Crystal	System	Theory	Mean separation of the defect's nitrogen atom from 2 neighbouring oxygen atoms [Å]	Mean separation of the defect's lithium atom from 3 neighbouring oxygen atoms [Å]	net spin magnetic moment [μB]
MgO	(Li_{Mg}–N_{O}) defect complex, Cs geometry, charge q = +3	r²SCAN	1.382	1.847	1